First-principles data

compound & case & functional & remark & integrated spin density summed over all C sites [electrons] & integrated spin density summed over all Si sites [electrons] & integrated spin density summed over all V sites [electrons] \\
\hline
4H-silicon carbide & defect pair of a Si vacancy and a vanadium dopant on a Si site, 4H, Q = -2, total spin S = 1/2, one h and one k Si site, approximate C1 site symmetry & HSE06 & the ground state is unsure & 1.04 & 0.04 & -0.07 \\